Simulation summary

| Crystal | Case | Method | Remark | Result |
|---|---|---|---|---|
| wurtzite-structure AlN with 16.7% of its cation sites occupied by Y | (0001) film, equibiaxial strain -2%, one SQS realization (Al₄₀Y₈N₄₈), single polarization domain | r2SCAN+rVV10 | not checked against measurements | second-order elastic constant C11 338 GPa; second-order elastic constant C12 159 GPa; second-order elastic constant C13 125 GPa; second-order elastic constant C33 330 GPa; second-order elastic constant C44 84 GPa |
| wurtzite AlN co-doped with Mg (25% of cation sites) and Ta (12.5% of cation sites) | (0001) film, equibiaxial strain -1%, one SQS realization (Al₃₀Mg₁₂Ta₆N₄₈), single polarization domain | PBEsol | not checked against measurements | second-order elastic constant C11 296 GPa; second-order elastic constant C12 134 GPa; second-order elastic constant C13 111 GPa; second-order elastic constant C33 237 GPa; second-order elastic constant C44 81 GPa |
| polar o-phase of ZrO₂ (Pca2_1) with Ge substituting 6.25% of the cations and 1.56% of the O sites left vacant without charge compensation | fully relaxed (zero stress), one Zr₃₀Ge₂O₆₃ SQS realization, single ferroelectric domain, Voigt axes 1 ∥ long lattice vector and 3 ∥ P counted from fluorite | HSE06 | not checked against measurements | second-order elastic constant C11 305 GPa; second-order elastic constant C22 373 GPa; second-order elastic constant C33 366 GPa; second-order elastic constant C23 123 GPa; second-order elastic constant C13 86 GPa; second-order elastic constant C12 117 GPa |
| wurtzite Al₀.₇₅Sc₀.₂₅N co-doped with Zn (2.08% of cation sites) and Si (2.08% of cation sites) | 0 GPa, Al₃₄Sc₁₂SiZnN₄₈ quasirandom supercell, single configuration, one polar domain | LDA | not checked against measurements | second-order elastic constant C11 325 GPa; second-order elastic constant C12 153 GPa; second-order elastic constant C13 136 GPa; second-order elastic constant C33 238 GPa; second-order elastic constant C44 100 GPa |
| Zn₀.₆₇Mg₀.₃₃O (wurtzite), Al content 4.17% of cation sites, compensating cation vacancies 2.08% of cation sites | 0 GPa, Zn₂₉Mg₁₆Al₂O₄₈ quasirandom supercell, single configuration, one polar domain | r2SCAN+rVV10 | not checked against measurements | second-order elastic constant C11 201 GPa; second-order elastic constant C12 117 GPa; second-order elastic constant C13 103 GPa; second-order elastic constant C33 182 GPa; second-order elastic constant C44 42 GPa |
| polar orthorhombic ZrO₂ (space group 29) with cation-site In at 6.25% and compensating O vacancies on 1.56% of the O sublattice | film orientation (001), biaxial strain -2%, alloy model: one Zr₃₀In₂O₆₃ SQS, domain state: single, tensor axes: 1 = long axis, 3 = P direction from the fluorite reference | PBEsol | not checked against measurements | second-order elastic constant C11 409 GPa; second-order elastic constant C22 373 GPa; second-order elastic constant C33 395 GPa; second-order elastic constant C23 148 GPa; second-order elastic constant C13 137 GPa; second-order elastic constant C12 189 GPa |
| wurtzite-structure Al₀.₆₇Sc₀.₃₃N with 2.08% of its cation sites occupied by Gd | 0 GPa, Al₃₁Sc₁₆GdN₄₈ quasirandom supercell, single configuration, one polar domain | LDA | not checked against measurements | second-order elastic constant C11 302 GPa; second-order elastic constant C12 157 GPa; second-order elastic constant C13 141 GPa; second-order elastic constant C33 185 GPa; second-order elastic constant C44 100 GPa |
| polar orthorhombic Hf₀.₅Zr₀.₅O₂ (space group 29) with cation-site Be at 3.12% and compensating O vacancies on 1.56% of the O sublattice | fully relaxed (zero stress), one Zr₁₆Hf₁₅BeO₆₃ SQS realization, single ferroelectric domain, Voigt axes 1 ∥ long lattice vector and 3 ∥ P counted from fluorite | r2SCAN+rVV10 | not checked against measurements | second-order elastic constant C11 366 GPa; second-order elastic constant C22 385 GPa; second-order elastic constant C33 375 GPa; second-order elastic constant C23 124 GPa; second-order elastic constant C13 108 GPa; second-order elastic constant C12 142 GPa |
| polar orthorhombic Hf₀.₅Zr₀.₅O₂ (space group 29) with cation-site La at 6.25% and compensating O vacancies on 1.56% of the O sublattice | film orientation (001), biaxial strain +2%, alloy model: one Hf₁₅Zr₁₅La₂O₆₃ SQS, domain state: single, tensor axes: 1 = long axis, 3 = P direction from the fluorite reference | r2SCAN | not checked against measurements | second-order elastic constant C11 167 GPa; second-order elastic constant C22 327 GPa; second-order elastic constant C33 329 GPa; second-order elastic constant C23 98 GPa; second-order elastic constant C13 48 GPa; second-order elastic constant C12 45 GPa |
| polar o-phase of ZrO₂ (Pca2_1) with Sn substituting 6.25% of the cations and 3.12% of the O sites left vacant without charge compensation | fully relaxed (zero stress), one Zr₃₀Sn₂O₆₂ SQS realization, single ferroelectric domain, Voigt axes 1 ∥ long lattice vector and 3 ∥ P counted from fluorite | LDA | not checked against measurements | second-order elastic constant C11 358 GPa; second-order elastic constant C22 341 GPa; second-order elastic constant C33 339 GPa; second-order elastic constant C23 117 GPa; second-order elastic constant C13 109 GPa; second-order elastic constant C12 136 GPa |
| wurtzite-structure GaN with 16.7% of its cation sites occupied by Sb | 0 GPa, Ga₄₀Sb₈N₄₈ quasirandom supercell, single configuration, one polar domain | HSE06 | not checked against measurements | second-order elastic constant C11 292 GPa; second-order elastic constant C12 105 GPa; second-order elastic constant C13 92 GPa; second-order elastic constant C33 313 GPa; second-order elastic constant C44 81 GPa |
| wurtzite-structure AlN with 33.3% of its cation sites occupied by Gd | (0001) film, equibiaxial strain -1%, one SQS realization (Al₃₂Gd₁₆N₄₈), single polarization domain | r2SCAN+rVV10 | not checked against measurements | second-order elastic constant C11 248 GPa; second-order elastic constant C12 132 GPa; second-order elastic constant C13 124 GPa; second-order elastic constant C33 251 GPa; second-order elastic constant C44 60 GPa |